InGaZnO4 (amorphous, low density, 5.53 g/cm³), O atom (bonded to 2 In and 2 Zn; 2.23 Å from the defect) at an O vacancy (charge +2; the missing O was bonded to 2 In and 2 Zn; nearest metals In at 2.0 Å, Zn at 2.5 Å, In at 2.6 Å, Zn at 3.1 Å and Zn at 3.3 Å) / HSE06 on r2SCAN geometries (remark: such values missed their lab check; a learned potential made the glass; includes a lasting rearrangement of the glass) / nuclear quadrupole coupling constant C_Q of ¹⁷O: -2.56 MHz
hydroxylated hexagonal La2O3(0001), with 10.0 OH per nm², O atom (in CH3O3S; bonded to S, and to La of the surface; accepting an H bond from O) of the adsorbed product of the step OH* + MeSO3H → O3SMe* + H2O, coverage 0.83 per nm² / r2SCAN ΔSCF on r2SCAN+rVV10 geometries (remark: not checked against measurements; one of several forms of this termination; the surface is metastable, as it has a lower form; the product may have lower forms; a little less sure, as it converged slowly) / O 1s binding energy shift relative to O bonded to S in gas-phase methanesulfonic acid: -2.26 eV / final-state (screening) part of the O 1s shift (relative to O bonded to S in gaseous MeSO3H): -1.52 eV
asymmetric 40.5° grain boundary (5 -14 3)/(-5 -13 6) (Σ23) in CsCl-type RuAl / r²SCAN (remark: not checked against measurements) / grain boundary energy: 1.68 J/m²
7 at.% F-doped silica glass (SiOF) modeled as Si36F8O68, reaction Si-F + HF → Si-F + HF of one molecule with one Si-F bond, at one 1.58 Å bond picked as typical, with the attacked Si bonded to F at 1.58, O at 1.60, O at 1.60 and O at 1.61 Å, and the leaving F to 1 Si, before the molecule comes / r2SCAN+rVV10 (remark: the glass is a bond-switching model) / atoms-in-molecules (AIM) charge on the Si undergoing attack: 3.28 e / net Bader charge on the departing F: -0.85 e
gaseous Re(NH2), name: amidorhenium / ωB97M-V//ωB97X-D3(BJ) (remark: not checked against measurements) / first vertical ionization energy: 7.39 eV / adiabatic ionization energy: 7.34 eV / EA (vertical): 0.48 eV
β-Si3N4(0001) (6.0 NH2/nm², 6.0 NH/nm²), adsorbed product of the step N-H* + WF6 → N-WF5* + HF, coverage 0.67 per nm² / r2SCAN on r2SCAN+rVV10 geometries (remark: the product may have lower forms) / change in the vacuum energy level from the adsorbate-free to the adsorbate-covered surface: 1.98 eV
chlorine abstraction from CpTiCl3* by Al(CH3)2* to yield CpTiCl2* and Al(CH3)2Cl* on the Al-terminated (110) surface of γ-TiAl / optB88-vdW//rev-vdW-DF2 (remark: this method puts whole depositions too far uphill) / reaction energy with each species adsorbed separately: -1.12 eV
cubic Al3Sc (space group Pm-3m, #221), Cr_Al at the (111) CTB / r²SCAN / local magnetic moment on Cr in the site adjacent to the fault plane: 3.51 μ_B / μ(Cr) far from the fault: 3.56 μ_B
low quartz (SiO2), N-F pair (N_{O}–F_{i}), charge -1, spin 1/2, about C1 symmetry, nucleus: F with 1 Si at 1.72 Å, part of the defect, 2.22 Å from the atom with the most spin / HSE / Voronoi atomic spin population ρ: 0.080 electrons / s contribution to the site's PAW-sphere spin magnetisation: 0.002 electrons / p-projected spin magnetization within the atom's PAW sphere: 0.073 electrons
(2×1)-reconstructed Si(100) surface with each dimer atom capped by a single F, etch step (*Si)2(*SiF)SiF + HF(g) → (*Si)2SiF2 + *SiHF (HF breaking the Si-Si dimer bond; biaxially strained by +2%), 1.23 nm² cell / HSE06-D3(BJ)//r2SCAN+rVV10 (remark: its k-points omit Γ, so the gap may be too wide) / theoretical HOMO–LUMO gap of the thin slab before the step, including surface states: 1.84 eV / pre-reaction highest occupied energy level of the slab with respect to vacuum: -7.25 eV / position of the slab's lowest empty level prior to reaction, with the vacuum level set to zero: -5.41 eV / theoretical E_g of the thin slab at the TS, surface states included: 1.85 eV / theoretical post-reaction thin-slab bandgap (products adsorbed, surface states included): 1.90 eV
N on O's site in amorphous In-Zn oxide (In:Zn = 5:1), at an O site originally bonded to In at 2.06 Å, In at 2.13 Å, In at 2.24 Å / DD-PBE0 (remark: a learned potential made the glass; not checked against measurements, and a related check on crystals missed; a single hole may be bound too weakly; one site in one model; includes a lasting rearrangement of the glass) / transition level ε(+1/0) measured down from the CBM: 0.06 eV / transition level ε(+1/0) measured from the VBM: 2.46 eV
gaseous Zn(NH2)⁺, cation of: amidozinc / ωB97M-V//ωB97X-D3(BJ) / lowest-energy spin multiplicity: 1